Computed values

Within r²SCAN, Mn2GaAl in Pmmm, #47 is found to have a net magnetic moment of 1.34 μB per atom.
grattarolaite (Fe3PO7) (+1.2% (0001) biaxial strain) was studied in LDA (remark: not the ground state), where its net magnetic moment equals 1.36 μB per atom.
LaCrO3 in Pm-3m was studied in optB86b-vdW (remark: not the ground state), where its net magnetic moment equals 0.60 μB per atom.
Within GGA-PBE, Na4IrO4 in I4/m, #87 (under uniaxial strain of -1.2% in the [110] direction) is found to have a net magnetic moment of 0.33 μB per atom.